{"formula": "Zn_S defect in a free-standing 2H-WS2 monolayer", "xc": "rev-vdW-DF2", "remark": "a lower bound, as the guest's own compounds aren't counted; not checked against measurements", "defect formation energy in the neutral charge state, W-rich limit, hcp Zn reference [eV]": 2.74, "defect formation energy in the neutral charge state, S-rich limit, hcp Zn reference [eV]": 3.98}